Computed values

At the TPSS level, 4H-elemental silver (biaxially strained by -1% in the (0001) plane) shows a density of states within about 0.2 eV of the Fermi level of 0.275 states/eV per atom and a mean Fermi velocity of 13.67 10⁵ m/s. According to HISS, Al6P2AsSb3 [P3m1, no. 156] (ε_biax = +3% in the (11-20) plane, all other strains zero) has a calculated smallest direct gap of 1.116 eV, an energy relative to the unstrained cell of 23.36 meV/atom and a mean in-plane stress, positive in tension of 4.718 GPa. According to HSE06, ZrTiZn [P4/mmm] has a lowest optical phonon at the zone centre (negative if imaginary) of 110.9 cm⁻¹. At the PET-OMat-S (machine-learned potential) level, Hf2ZrTi6CN2 [Cm] shows a volume of 15.2 Å³ per atom. At the vdW-DF-cx level, La2Ni [I4/mcm, no. 140] shows a density of states within about 0.2 eV of the Fermi level of 1.136 states/eV per atom. According to LDA, Mg2SiSe4 [Fd-3m, no. 227] (pressurized to 1.5 GPa) (remark: without LO-TO splitting) has a highest zone-center phonon of 410 cm⁻¹. According to PBEsol+DMFT, V4C3O [Cmmm, no. 65] has a largest lasting moment of a d shell in the paramagnet of 0.099 μB, a largest instantaneous moment of a d shell of 1.758 μB and a mass enhancement of the quasiparticles of 1.244. According to MACE-MPA-0 (machine-learned potential), Ir2GaAl [P4/mmm] has a bulk modulus of 255 GPa. According to MACE-MPA-0 (machine-learned potential), CaIrSn [P4/nmm, no. 129] (remark: without LO-TO splitting) has a highest zone-center phonon of 164 cm⁻¹. According to r2SCAN, RbAgZnS2 [C2/c, no. 15] has a lowest optical phonon at the zone centre (negative if imaginary) of 33.39 cm⁻¹, a mean electronic relative permittivity of 5.173 and a long-wavelength refractive index (mean over directions) of 2.275. According to PBEsol, In7P6Sb [R3m] (+3% shear strain between [1-100] and [11-20]) (remark: without LO-TO splitting) has a highest zone-center phonon of 325 cm⁻¹. At the r2SCAN level, ordered Cd0.5Hg0.25Zn0.25Se0.75S0.25 [Pmm2, no. 25] (biaxially strained by +2.4% in the (001) plane) shows a volume of 26.7 Å³ per atom. At the SOGGA level, Ca4Pd4ZnHg [C2/m] shows a formation energy of -0.61 eV per atom. At the PBEsol level, ZnSiAs2 (zinc silicon arsenide) [R3m, no. 160] (pressurized to 4.5 GPa) shows a density of states within about 0.2 eV of the Fermi level of 0.147 states/eV per atom. According to mBEEF, Nb5Mo3 [P4/mmm, no. 123] has a volume of 16.6 Å³ per atom. According to MACE-MPA-0+D3(BJ) (machine-learned potential), tungstenite (tungsten disulphide) [P63/mmc, no. 194] (+1% [1-100] uniaxial strain) has an energy relative to the unstrained cell of 1.373 meV/atom and a uniaxial stress, positive in tension of 2.433 GPa. At the HSE06 level, Cu2Sb-type MnAlGe [P4/nmm] shows a magnetic moment of 1.19 μB per atom. Experiment gives MnAlGe (P4/nmm) a saturation moment per atom of 0.567 μB (Cu2Sb type, spontaneous moment). At the PBEsol level, Ta2O5 (tantalum(V) oxide) [C2/m, no. 12] shows a density of 5.850 g/cm³, a lattice constant b of 6.727 Å and a mean distance from the Ta site to its 5 nearest neighbours of 1.929 Å. As measured, Ta2O5 (phase not stated) has a density of 8.2 g/cm³ (given as specific gravity). According to HSE12s, Ta2V4CN2 [C2] has a calculated band gap of 0.00 eV. At the PBEsol level, CaMoO4 [Cmcm] shows a formation energy of -2.56 eV per atom. As measured, CaMoO4 (I41/a) has a formation enthalpy of -1541.4 kJ/mol (single crystal, 298 K). At the r2SCAN level, Zr2N [P42/mnm, no. 136] shows a density of 6.738 g/cm³, a mean distance to the nearest neighbour of 2.270 Å, a lattice constant a of 5.414 Å, a lattice constant c of 3.304 Å and a mean distance from the Zr site to its 3 nearest neighbours of 2.270 Å. At the PBEsol level, Cd3HgZn2S6 [P3m1, no. 156] shows a lowest optical phonon at the zone centre (negative if imaginary) of 23.35 cm⁻¹. At the r2SCAN+D3(BJ)-ATM level, Li5VO5 [C2/m, no. 12] shows a volume of 8.6 Å³ per atom. At the r2SCAN level, Ag2GeTe2S [Cmc21, no. 36] shows a lowest optical phonon at the zone centre (negative if imaginary) of 22.76 cm⁻¹. According to r2SCAN+D4, ordered ZnAl1.5Ga0.5O4 [R-3m, no. 166] has a highest zone-centre vibration of the computed cell of 767.6 cm⁻¹ and an energy of mixing from ZnGa2O4 and ZnAl2O4 in the Fd-3m structure of 5.656 meV/atom. According to MACE-MPA-0 (machine-learned potential), TiGeAs [P4/nmm, no. 129] has a shear modulus (Hill average) of 64.62 GPa, a Young's modulus (Hill average) of 165.5 GPa, an elastic constant C11 of 219.7 GPa, an elastic constant C12 of 75.71 GPa, an elastic constant C13 of 77.46 GPa and an elastic constant C33 of 232.2 GPa. At the PBEsol level, MoRh6Sn [P4/mmm, no. 123] shows a formation energy of -0.30 eV per atom. According to EV93, BaCdCu2O4 [Cmmm, no. 65] has a density of states within about 0.4 eV of the Fermi level of 0.358 states/eV per atom. According to TM, Li2TaBiO6 [R3, no. 146] has a volume of 11.0 Å³ per atom. At the HSEsol level, Sc2AlN3 [P-3m1, no. 164] shows a calculated smallest direct gap of 2.965 eV. At the r2SCAN level, ordered Al0.75In0.25Se [Pm-3m, no. 221] (+0.8% [110] uniaxial strain) shows a volume of 21.7 Å³ per atom. According to PBEsol, In2GaAl2N5 [R3m] has a bulk modulus of 165 GPa.